First-principles data

r2SCAN+D3(BJ) run on C3H6Cl6Si3 in P-1, at 0.5 GPa (remark: without LO-TO splitting) finished: highest-frequency Γ mode without LO–TO splitting = 3112 cm⁻¹